{"compound": "BiInO3", "space_group": "R3c", "method": "PBEsol", "formation energy [eV per atom]": -1.43}
{"compound": "orthorhombic Ba2Ag3Sn5", "space_group": "C222", "system": "La(Ba), 1-in-6 replacement", "method": "PBEsol", "substitution energy [eV]": 0.51}
{"compound": "BaHfWN4", "space_group": "P21/m", "system": "Se substituting for N (site 1 of 3), 1 in 16", "method": "AM05", "net spin moment of the cell [μB]": 0.999, "largest spin moment on one atom [μB]": 0.396}
{"compound": "chalcopyrite MgSiAs2", "space_group": "I-42d", "system": "Re substituting for Mg, 1 in 16", "method": "r2SCAN+rVV10", "remark": "doubtful: it includes the strain energy of another functional's geometry", "substitution energy [eV]": 4.46}
{"compound": "La3IrSn3Ge2", "space_group": "P-62m", "method": "BLYP", "density of states within about 0.2 eV of the Fermi level [states/eV per atom]": 0.581}
{"compound": "orthorhombic Nb5B2As", "space_group": "Fmmm", "system": "B(As)⁰, calculated in a cell of 32 atoms", "method": "r2SCAN+D3(BJ)", "density of states within about 0.4 eV of the Fermi level [states/eV per atom]": 0.306}
{"compound": "orthorhombic Ti5WGe2Si2", "space_group": "Cmmm", "system": "(010) face, 4.4 Å thin film", "method": "HSE06", "remark": "doubtful: it includes the strain energy of another functional's geometry", "surface energy [J/m²]": 1.30}
{"compound": "ZrP2O6F2", "space_group": "P-3m1", "system": "sheet, 2 layers", "method": "HSE06+D3", "ionization energy [eV]": 9.24}
{"compound": "orthorhombic La4IrZn3", "space_group": "Fmmm", "method": "PET-OMat-S (machine-learned potential)", "volume [Å³ per atom]": 25.8}
{"compound": "La3NTeSe", "space_group": "P21/m", "system": "(010) surface, 4.2 Å film", "method": "SCAN+rVV10", "remark": "doubtful: it includes the strain energy of another functional's geometry", "surface energy [J/m²]": 0.82}
{"compound": "W2SeTe3", "space_group": "Pm", "system": "sheet, 4 layers", "method": "rVV10", "density of states within about 0.2 eV of the Fermi level [states/eV per atom]": 0.222}
{"compound": "Ba2HfSe4", "space_group": "P21/m", "method": "r2SCAN", "formation energy [eV per atom]": -2.01}
{"compound": "Fe2Co5Ni3", "space_group": "P3m1", "system": "Pt substituting for Co (site 5 of 5), 20% Pt", "method": "HSEsol", "density of states within about 0.4 eV of the Fermi level [states/eV per atom]": 0.385, "spin polarisation near the Fermi level [%]": -42.78, "net spin moment of the cell [μB]": 16.4, "largest spin moment on one atom [μB]": 3.168}
{"compound": "tetragonal HfZr3VN5", "space_group": "I4mm", "system": "(110) face, 6.7 Å thin film", "method": "HSE12s", "remark": "not the ground state", "calculated band gap [eV]": 0.00}
{"compound": "TiNbMoZn", "space_group": "P4mm", "method": "SevenNet-l3i5 (machine-learned potential)", "formation energy [eV per atom]": -0.17}
{"compound": "tetragonal CaHfV2O8", "space_group": "I-4m2", "method": "PET-OMAD-S (machine-learned potential)", "bulk modulus [GPa]": 145}